DFT results

[r2SCAN on HSE06 geometries] 4H-SiC (P63mc), vacancy of C next to a vacancy of Si, 4H polytype, charge -1, spin 1/2, on the quasi-cubic site of C and the quasi-cubic site of Si, about Cs symmetry: net spin on all the C atoms = 0.98 electrons, net spin on all the Si atoms = 0.02 electrons